bare monoclinic HfO2(001), In atom (bonded to 3 C, and to O of the surface) of intact adsorbed InMe3, coverage 0.95 per nm² by r2SCAN+rVV10 (remark: the surface is metastable, as it has a lower form) -> shortest bond length In-C 2.15 Å, longest bond length In-C 2.48 Å, bond length In-O (to the surface) 2.14 Å, height above the adsorbate-free surface's top heavy atom 2.1 Å
ZnO(0001) (wurtzite, hydroxylated, 5.6 bridging OH/nm²), In atom (in C4H10In; bonded to 2 C, and to 2 O of the surface) of the adsorbed product of the step O-H* + InEt3 → O-InEt2* + C2H6, adsorbate coverage of 0.92 per nm² by r2SCAN+rVV10 (remark: the slab has an unscreened polarization field; the product may have lower forms) -> shortest bond length In-C 2.18 Å, longest bond length In-C 2.19 Å, shortest bond length In-O (to the surface) 2.12 Å, longest bond length In-O (to the surface) 2.18 Å, height above the adsorbate-free surface's top heavy atom 1.6 Å